Computed values

At the harmonic transition-state theory on optB88-vdW//rev-vdW-DF2 level, C6* (chain) → 2 CCC* on Ru(10-15) (chain-C6: a chain of bare carbon atoms) (remark: the same calculation in rev-vdW-DF2 missed its lab check on barriers) shows a log10 of the forward rate constant in s⁻¹ (200 °C) of 2.6, a log10 of the forward rate constant in s⁻¹ (300 °C) of 4.5, a log10 of the forward rate constant in s⁻¹ (400 °C) of 5.8 and a log10 of the backward rate constant in s⁻¹ (300 °C, per site at unit coverages) of 3.2. At the RPBE//r2SCAN+rVV10 level, the reaction Hf* + 4 F* + 2 NH3(g) → Hf vacancy + HfF2(NH2)2(g) + 2 HF(g) at a top Hf atom (originally bonded to already come out onto the surface, 6.3 Å from its site, and has 6 F) on fluorinated (-111) facet of m-HfO2 carrying 18.3 F per square nanometre (restructured surface, 1.31 nm² supercell) (remark: r2SCAN+rVV10 missed its lab check on which materials etch; the surface has many rebuilt forms, and lower ones may exist; the surface is metastable, as it has a lower form) shows an overall reaction energy per atom removed of 3.45 eV. According to rev-vdW-DF2//r2SCAN+rVV10, the reaction SiH3(NiPr2) → C6H16NSi* + H* (by C-H scission; SiH3(NiPr2) = (diisopropylamino)silane) on bare Cu(111) (0.88 nm² cell) (remark: r2SCAN+rVV10 missed its lab check on barriers) has an activation barrier (from the adsorbed state) of 1.07 eV and a transition-state energy (relative to the separated reactants) of 0.34 eV. At the PBE0-D3(BJ) level, gaseous SiI(NMe2)3 shows a Si-I distance (centre to ligand) of 2.524 Å, a Si-N distance (centre to ligand) of 1.702 Å, an intrinsic atomic orbital charge on the central Si of 1.29 e and a Bader charge on the central Si of 2.97 e. At the r2SCAN+rVV10 level, the etch step (*O)2SiF2 + H2S(g) → (*O)SiF2(SH) + *OH (H2S breaking the Si-O back bond) on α-quartz SiO2(0001) with a geminal silanol density of 9.7 nm⁻² (1.44 nm² slab model) (remark: charges from the smooth valence density) shows a total Bader charge of the atoms that came from the gas (at the transition state) of 0.04 e and a total Bader charge of the atoms that came from the gas (with the products adsorbed) of 0.06 e. According to PBEsol ΔSCF on r2SCAN+rVV10 geometries, a Co atom (in C10H9Co2O4; bonded to 4 C and Co, and to 2 Al and 2 Ru of the surface) of reacted dicobalt hexacarbonyl tert-butylacetylene (split into C10H9Co2O4 (on Al and Ru), 2 × CO (on Ru) and H (on Ru)) on clean RuAl(110) (coverage 1.00 × 10¹⁴ cm⁻²) (remark: not checked against measurements; other products may be lower; less sure for a transition metal in a compound) has a core-level Co 2p3/2 binding-energy shift (relative to Co bonded to 5 C and Co in gaseous CCTBA, after adding the adsorbate-free surface's work function) of -3.00 eV. According to HSE06 on r2SCAN geometries, an In atom (bonded to 4 O; to 5 O without the defect; 3.25 Å from the defect) at an O vacancy (charge +2; the missing O was bonded to 2 In and 1 Ga; nearest metals In at 2.2 Å, Ga at 2.3 Å, Zn at 2.8 Å and In at 3.3 Å) in a-InGaZnO4 at a low density of 4.75 g/cm³ (remark: such values missed their lab check, which had only other elements; a learned potential made the glass; includes a lasting rearrangement of the glass) has a quadrupole coupling C_Q of ¹¹⁵In of 238 MHz. According to scalar-relativistic r2SCAN, an isolated pair of neutral Ru and Re atoms (lowest electronic state found) has a highest occupied orbital energy (1.4 Å apart) of -3.87 eV, a highest occupied orbital energy (1.5 Å apart) of -3.90 eV, a highest occupied orbital energy (1.6 Å apart) of -3.95 eV, a highest occupied orbital energy (1.8 Å apart) of -4.06 eV and a highest occupied orbital energy (2 Å apart) of -4.11 eV. According to r2SCAN + harmonic transition-state theory, an N dangling bond (backed by three Ga) near the interface of Al2O3 on GaN(0001) (1.1 Å into the GaN from interface 2, the N face, (000-1), of GaN against Al2O3, total charge 0, reaction: N-H + H′2 → N-H′ + HH′) (remark: one path at one site in one model; only H's modes are counted; no tunnelling; not checked against measurements) has a kinetic isotope effect on the forward rate, hydrogen over deuterium (at 125 °C) of 2.8, a kinetic isotope effect on the forward rate, hydrogen over deuterium (at 400 °C) of 2.4, a kinetic isotope effect on the reverse rate, hydrogen over deuterium (at 125 °C) of 2.8 and a kinetic isotope effect on the reverse rate, hydrogen over deuterium (at 400 °C) of 2.4. At the r²SCAN level, an N atom (bonded to 6 Ti at 2.08 to 2.15 Å; 3.0 Å from the defect's centre; 1.1 Å into the electrode from the electrode's outer plane that the polarization points away from) at an O vacancy (1.3 Å outside the electrode's outer plane that the polarization points away from) in a stack of TiN(111)/o-Hf0.5Zr0.5O2/TiN(111) heterostructure with extra O at an areal density of 5.6 nm⁻² (remark: one small model of the interface; the oxide has a head-to-head domain wall) shows a Bader charge of N (ground state) of -1.88 e. According to HSE06-D3(BJ)//r2SCAN+rVV10, the reaction Y* + 3 Hacac(g) → Y vacancy holding 3 H + Y(acac)3(g) at a top Y atom (originally bonded to 5 O) on clean bixbyite Y2O3(111) (A = 1.94 nm² per surface cell) (remark: r2SCAN+rVV10 missed its lab check on which materials etch) has an overall reaction energy per atom removed of -1.53 eV. At the DD-RSH-CAM level, a silicon-on-calcium substitution in cubic calcium fluoride (remark: this charge state isn't settled) shows a distance from the Si atom to its nearest neighbour, F (charge -3) of 2.20 Å, a displacement of the Si atom from the lattice site (charge -3) of 1.15 Å, a distance from the Si atom to its nearest neighbour, F (charge -4) of 2.33 Å and a displacement of the Si atom from the lattice site (charge -4) of 1.15 Å. According to r2SCAN+rVV10, the reaction O-H* + Zr(NMe2)4 → O-Zr(NMe2)3* + HNMe2 (first ligand exchange) on hydroxylated m-ZrO2(-111), OH_br density = 4.5 nm⁻² (br = bridging) (lateral cell area of 1.33 nm²) has a Bader charge of the reacting H atom at the transition state of 0.56 e, a Bader charge of the reacting Zr atom at the transition state of 2.54 e and a Bader charge of the reacting N atom at the transition state of -1.20 e. At the scalar-relativistic r2SCAN level, the Ag–Re pair (neutral atoms, isolated) (lowest-energy state found, with respect to the isolated atoms) (remark: not checked against measurements) shows an interaction energy (0.4 Å apart) of 7889.4 eV, an interaction energy (0.45 Å apart) of 5449.5 eV, an interaction energy (0.5 Å apart) of 3861.6 eV, an interaction energy (0.6 Å apart) of 2092.3 eV, an interaction energy (0.7 Å apart) of 1198.0 eV and an interaction energy (0.8 Å apart) of 698.3 eV. According to PBEsol ΔSCF on r2SCAN+rVV10 geometries, a C atom (in C5O5W; bonded to O and W; one of 2 alike) of the adsorbed product of the step W(CO)5* → W(CO)4* + CO* (earlier: W(CO)6 dissociates at its bond to CO) on Rh(111) (clean surface) (coverage 1.01 × 10¹⁴ cm⁻²) (remark: its lab check passed, but had no case like this; the product may have lower forms) has a core-level C 1s binding energy (from the Fermi level, calibrated to one measured line) of 285.57 eV. According to PBE0-D3(BJ)/SMD//B3LYP-D4 with no outer waters, the aqueous conversion of [Fe(CH3S)(H2O)5]²⁺ (octahedral, sextet, ligand bound by 1 thiol S) to [Fe(CH3S)(H2O)4]²⁺ (square pyramidal, sextet, ligand bound by 1 thiol S) (balanced by liquid water; ligand, in any protonation state: methanethiolate) (remark: not checked against measurements; a ligand is largely a radical, so the oxidation state is only formal) has a standard Gibbs energy change at 25 °C of 18.0 kJ/mol.